DFT results

Al/P co-substituted anatase TiO2 with 1 Al and 1 P on the Ti sublattice per 8 f.u., lowest arrangement found, stress-free, space group P1 by r²SCAN+rVV10 (remark: not checked against measurements) → mean titanium–ligand distance 1.922 angstrom, shortest Ti–ligand distance 1.736 angstrom, ECN of Ti 5.3, maximum displacement d_max of Ti from its ideal site 0.41 angstrom, mean aluminum–ligand distance 1.881 angstrom, shortest Al–ligand distance 1.825 angstrom
Pt (platinum) in Fm-3m, Se substituting for Pt at the (111) coherent twin boundary by r2SCAN → QTAIM charge of Se in the site adjacent to the fault plane 0.26 e, nearest-neighbor distance of Se on the site nearest the fault plane 2.516 angstrom, net atomic charge of Se from Bader analysis, far from the fault 0.27 e, dNN(Se) far from the fault 2.513 angstrom, defect relaxation volume away from the fault, in the bulk-like region 3.8 Å3
freestanding Hf0.5Zr0.5O2 membrane with (111) faces and 5 cation layers, derived from the polar oIII polymorph (Pca2_1), polar axis c, Hf and Zr in alternate planes, with 2 H2O taken up on each face and 1 × (H⁺ taken off on the positive face and H⁺ added on the negative face) per 45 Å² cell by r²SCAN+rVV10 (remark: not checked against measurements) → mean Bader charge of the cations in cation layer 1 from the face the polarization points toward 2.66 e, mean Bader charge of the cations in cation layer 2 from the face the polarization points toward 2.67 e, mean Bader charge of the cations in cation layer 3 from the face the polarization points toward 2.67 e, mean Bader charge of the cations in cation layer 4 from the face the polarization points toward 2.67 e, mean Bader charge of the cations in cation layer 5 from the face the polarization points toward 2.67 e
Ti-doped tetragonal HfO2 (P42/nmc) with 6.25% of the cation sites substituted, clamped to the polar phase's (001) plane at -3% biaxial strain, in its own lowest orientation, one quasi-random Hf30Ti2O64 cell by r2SCAN (remark: the same calculation in r2SCAN+rVV10 missed its lab check; the tetragonal cell is distorted, and is tetragonal only on average) → average low-frequency dielectric constant at constant strain 31.4, static ε33^S/ε0 (axis 3 along both the film normal and the fourfold axis) 17.9, smallest eigenvalue of the static εr tensor at zero strain change 17.8, intermediate principal value of the clamped static dielectric tensor 32.3, largest principal low-frequency dielectric constant, clamped (fixed strain) 44.0
gaseous GeCl3 by ωB97M-V//PBE0-D3(BJ) → multiplicity (2S + 1) of the ground state 2
Σ33(554)[1-10] symmetric tilt boundary in a bcc W bicrystal by r2SCAN → radius of the largest interstitial hole, to the nearest nucleus 2.20 angstrom
amorphous MoO3 with 4.1 × 10¹⁴ OH/cm² (model of Mo native oxide), reaction O-[C6H11]* + MoO2Cl2 → O-MoO2Cl* + [C6H11]Cl at a full inhibitor layer of 3-hexyne (bound by hexyne + H* → C6H11*; 2.7 per nm²), less one molecule per cell,, 1.46 nm² cell by HSE06-D3(BJ)//r²SCAN+rVV10 (remark: not checked against measurements; an unconfirmed saddle; one patch of a glass that a learned potential made) → ETS relative to the separated reactants 1.45 eV, barrier height measured from the adsorbed state 2.24 eV
low-density amorphous InGaZnO4 (5.24 g/cm³), O atom (neighbours Ga at 1.86 Å (which has 4 O), Ga at 1.92 Å (5 O), In at 2.09 Å (4 O); 2.96 Å from the defect) at an O vacancy holding one H (charge +1; as H on metal; the missing O was bonded to 2 In and 2 Zn; nearest metals Zn at 1.7 Å, In at 2.3 Å, Zn at 2.4 Å, In at 2.8 Å and Zn at 4.3 Å) by HSE06 ΔSCF on r²SCAN geometries (remark: not checked against measurements; a learned potential made the glass; includes a lasting rearrangement of the glass; without the cell's charged background, about 0.2 eV higher per unit of positive charge) → O 1s core-level binding energy shift relative to the O average in the defect-free film -0.26 eV
the gas-phase dissociation Zn(OH)(iPr-amd) → Zn(OH) + iPr-amd, iPr-amd: N,N'-diisopropylacetamidinato by B2GP-PLYP-D3(BJ)//ωB97X-D3(BJ) (remark: not checked against measurements) → bond dissociation energy at 0 K 3.86 eV
substitutional fluorine impurity (F_O) in an amorphous oxide of In and Zn in the atomic ratio 1:5, at an O site originally bonded to Zn at 1.93 Å, Zn at 1.99 Å, Zn at 2.04 Å, Zn at 2.07 Å by r2SCAN (remark: a learned potential made the glass; not checked against measurements; one site in one model; in a larger cell the conduction band may take its electrons) → (+/-) level's depth below the conduction band minimum -1.26 eV
gas-phase dissociative electron attachment e⁻ + Si(NEt2) → Si + NEt2⁻ by ωB97M-V//ωB97X-D3(BJ) (remark: not checked against measurements) → minimum energy thermochemically required for the reaction at 0 K 3.22 eV
wurtzite beryllia in P63mc, interstitial nickel (Ni_i) by DD-RSH-CAM (remark: a lower state may be missing; less sure for a partly filled d or f shell; the carriers may be the host's own; a charge may not be stable; the host's gap may be too wide; this method missed its lab check) → (3+/2+) level relative to the valence band maximum 0.75 eV, (3+/2+) level's depth below the conduction band minimum 10.92 eV
a-InGaZnO (In:Ga:Zn = 1:3:6), H atom (neighbours Ga at 1.70 Å (which has 3 O), Zn at 1.78 Å (3 O); nearest O at 2.63 and 2.76 Å) at an O vacancy holding one H (charge +1; as H on metal; the missing O was bonded to 1 In, 1 Ga and 2 Zn; nearest metals Ga at 1.9 Å, Zn at 2.0 Å, Zn at 2.4 Å, In at 2.8 Å and Zn at 3.6 Å) by r2SCAN (remark: such values missed their lab check, which had only other elements; a learned potential made the glass) → ²H quadrupole coupling constant C_Q 0.049 MHz, asymmetry parameter of the nuclear quadrupole interaction 0.58
amorphous SiO2 with 4.1 OH/nm², reaction [CHO2]* + MoCl5 → Cl* + [CHO2]MoCl4 at a full inhibitor layer of HCOOH (bound by HCOOH + OH* → CHO2* + H2O; 4.1 per nm²), 1.45 nm² cell by r²SCAN+rVV10 (remark: an unconfirmed saddle; one patch of a glass that a learned potential made; the slab has a lower form) → reacting Mo-O distance at the transition state 2.71 angstrom, reacting Cl-Si distance at the transition state 2.24 angstrom, reacting Mo-Cl distance at the transition state 3.00 angstrom, reacting O-Si distance at the transition state 1.82 angstrom
amorphous HfO2 with 6.7 OH per nm², inhibitor layer of (dimethylamino)trimethylsilane (bound by SiMe3(NMe2) + H* → SiC3H9* + C2H7N), 1.19 nm² cell by optB88-vdW//r²SCAN+rVV10 (remark: r2SCAN+rVV10 missed its lab check on layers' densities and losses; one patch of a glass that a learned potential made; sensitive to the site) → coverage-dependent reaction energy per added molecule (0 to 0.8 molecules per nm²) -1.01 eV, coverage-dependent reaction energy per added molecule (0.8 to 1.7 molecules per nm²) -1.11 eV, coverage-dependent reaction energy per added molecule (1.7 to 2.5 molecules per nm²) -0.81 eV, coverage-dependent reaction energy per added molecule (2.5 to 3.3 molecules per nm²) -0.59 eV
the gas-phase reaction ZnHF → ZnH + F by PBE0-D3(BJ) → BDE_298 518.4 kJ/mol, ΔS(298 K, 1 bar) for the reaction 130 J/(mol K)
Ag_Al at the Σ5(310)[001] STGB in RuAl (CsCl structure), 3.55 solute atoms per nm² by LAK + Landauer transport (remark: the same calculation in r2SCAN missed its lab check on pure metals' clean boundaries; the functionals differ widely on the added resistance; may not be converged) → increase in resistance-area product over the clean boundary 0.3 fΩ m², AR 2.87 fΩ m², ⟨R⟩, average electron reflection probability 78.9 %, area-normalized Landauer conductance 0.2748 ×10¹⁵ S/m²
gas-phase dissociation Ru(allyl)Cl(CO)2 → Ru(allyl)Cl(CO) + CO by B2GP-PLYP-D3(BJ)//ωB97X-D3(BJ) (remark: not checked against measurements) → bond dissociation energy at 0 K 1.21 eV
Ta6Zn7 in R-3m, r2SCAN structure by PBEsol + Boltzmann transport with a constant mean free path (remark: the same calculation in r2SCAN missed its lab check) → apparent carrier concentration from the magnitude of the mean Hall coefficient at 295 K 0.828 ×10²² cm⁻³, Hall mobility per nm of mean free path at 295 K 2.65 cm2/V·s
amorphous gallium zinc oxide with an atomic Ga:Zn ratio of 2:1, Ga atom (bonded to 4 O; 3.96 Å from the defect) at interstitial H (charge +1; as a hydroxyl; nearest metals Ga at 2.4 Å, Zn at 2.5 Å, Ga at 2.7 Å, Ga at 2.8 Å and Zn at 2.8 Å) by r2SCAN (remark: such values missed their lab check; a learned potential made the glass) → ⁷¹Ga C_Q -8.4 MHz, asymmetry parameter of the nuclear quadrupole interaction 0.68
surface obtained by adding 5.6 F atoms per nm² to the bare (100) face of TiN, recoil ejection of TiF from the surface, kick along the outward normal to the group TiF as a whole, which has 5 Ti-N bonds to the surface and whose Ti lies 1.79 Å below the highest atom, 0.71 nm² cell at 0 K, one trajectory after a recoil of 8.993 eV by r²SCAN molecular dynamics → spin magnetic moment within the atom-centered spheres of the TiF at 10.15 fs into the trajectory 0.00 μB, spin magnetic moment within the atom-centered spheres of the TiF at 21.66 fs into the trajectory 0.72 μB, spin magnetic moment within the atom-centered spheres of the TiF at 34.67 fs into the trajectory 1.22 μB, spin magnetic moment within the atom-centered spheres of the TiF at 50.7 fs into the trajectory 1.57 μB, spin magnetic moment within the atom-centered spheres of the TiF at 70.35 fs into the trajectory 1.78 μB, spin magnetic moment within the atom-centered spheres of the TiF at 95.61 fs into the trajectory 1.85 μB
Ni/1T-HfSe2 monolayer with one upper-face Se monovacancy (one Ni atom, no substrate), where it lands from above, in a periodic sheet of 47 atoms by r²SCAN+rVV10 → HOMO energy relative to the vacuum level on the atom's side -5.95 eV, lowest unoccupied level relative to vacuum on the atom side -4.84 eV
HfO2 + 3.12 at.% Mg (cation basis), orthorhombic Pbca, antipolar, with 1.56% of O sites empty to balance the dopant charge, clamped to the polar phase's (001) plane at -3% biaxial strain, in its own lowest orientation, one quasi-random Hf31MgO63 cell by LDA (remark: not checked against measurements) → minimum pseudocubic lattice parameter 4.826 angstrom, intermediate pseudocubic lattice constant 5.019 angstrom, longest pseudocubic axis 5.219 angstrom
adsorbed AlCl3 on fluorinated bixbyite-phase Y2O3(111) with a bridging F density of 3.1 nm⁻², coverage 0.52 per nm², intact by r²SCAN+rVV10 → surface deformation energy 0.65 eV, adsorbate deformation energy 0.81 eV, interaction energy (E_int) of the distorted fragments, adsorbate and surface -5.07 eV, adsorption energy contribution from nonlocal vdW correlation -0.37 eV, adsorption ΔZPE 0.04 eV, highest harmonic wavenumber of the adsorbate 752 cm^-1
the gas-phase ion-pair formation e⁻ + VO(NH2) → VO⁺ + NH2⁻ + e⁻ by r²SCAN-D4//ωB97X-D3(BJ) (remark: not checked against measurements) → minimum energy thermochemically required for the reaction at 0 K 10.24 eV
La4As3 in I-43d, r2SCAN structure by LAK (remark: without dispersion, so weakly bound layers or chains may lie too far apart) → average Fermi velocity 2.32 ×10⁵ m/s
pristine Cu(111), reaction Ru(EtCp)2 → C14H17Ru* + H* (by C-H scission; Ru(EtCp)2 = bis(ethylcyclopentadienyl)ruthenium) at a full inhibitor layer of diethyl sulfide (bound by Et2S → C4H9S* + ½ H2; 2.7 per nm²), less one molecule per cell,, 1.48 nm² cell, gas at 10 Pa by transition-state theory on r²SCAN+rVV10 (remark: not checked against measurements; assumes that the H is carried off; the inhibitors move aside, over an unknown barrier; with estimated vibrations) → log10 of net reaction events per site per second at 150 °C, disregarding competing reactions -2.2, log10 of net reaction events per site per second at 250 °C, disregarding competing reactions -1.9, log10 of net reaction events per site per second at 350 °C, disregarding competing reactions -1.6
ligand redistribution MoO2I2(g) + SiH2Cl2(g) → MoO2ClI(g) + SiH2ClI(g) by r²SCAN-D4//ωB97X-D3(BJ) (remark: not checked against measurements) → enthalpy change from reactants to products at 298 K 16.4 kJ/mol
dimerized Si0.5Ge0.5(100)-(2×1) with all dimer atoms singly capped by hydrogen, etch step (*Ge)(*GeH)(*Si)SiF + HF(g) → (*GeH)(*Si)SiF2 + *GeH (HF breaking the Si-Ge back bond), at the Si that starts bonded to F at 1.61, Si at 2.36, Ge at 2.39 and Ge at 2.46 Å, whose 2.39 Å bond breaks, 1.22 nm² cell by HSE06-D3(BJ)//r²SCAN+rVV10 (remark: its k-points omit Γ, so the gap may be too wide; one random arrangement of the alloy) → calculated energy gap Eg of the thin slab with its surface states prior to the reaction 2.02 eV, E_HOMO − E_vac of the slab before reaction -5.46 eV, vacuum-referenced lowest unoccupied eigenvalue of the slab prior to the step -3.44 eV, calculated gap between the highest occupied and lowest unoccupied levels of the thin slab at the TS, including surface states 2.05 eV, calculated HOMO–LUMO gap of the thin slab with the reaction products adsorbed, including surface states 2.16 eV
aqueous etch step in which H2O, aided by the H2PO4⁻ ion, breaks the Si-O bond of the SiO2 model cluster Si(OH)2F-OSi(OH)3, 3 further explicit waters, etchant at 1 mol/L, associative path by LC-ωPBE-D3(BJ)/SMD//B3LYP-D4 (remark: this method missed its lab check) → relative free energy of the product complex (PC) at 25 °C, with the sum of the isolated reactants set to zero -3.4 kJ/mol
second transition state in the aqueous cleavage of the Si-O bond of Si(NH2)3-OSiH3 (a cluster model of silicon oxynitride) by H3PO4, 3 further explicit waters, etchant at 1 mol/L, associative path; at this point: 2 H transfers by B3LYP-D4/C-PCM → Si-O bond distance (bond to the leaving group) 1.883 angstrom, magnitude of the imaginary frequency ν‡ 411 cm^-1
bilayer of α-In2Se3-type In2S3 (fourfold side down) in AbBcA CaAbC stacking, sites lettered from the bottom, anions in capitals by HSE06-D3(BJ) on r²SCAN+rVV10 geometries (remark: not checked against measurements; a layer's own planes slip at some shifts, so it may keep its form only by symmetry) → dipole potential step (upper vacuum relative to lower vacuum) -3381.5 mV